trigonal In2AlPSb2 (space group P3m1, trigonal), in the In2AlAsSb2 lattice by DFT (PBEsol) -> calculated band gap 0.00 eV
YHfCoNi (space group Pmc21), +2.4% uniaxial strain along [100], other dimensions held by DFT (PBEsol) -> calculated band gap 0.00 eV
IrPt3Si4 (space group Pm), -2.4% biaxial strain in the (010) plane by DFT-LDA -> calculated band gap 0.00 eV
hexagonal Ga3PAs2 (space group P6_3mc, hexagonal) by DFT (PBE) -> calculated band gap 0.53 eV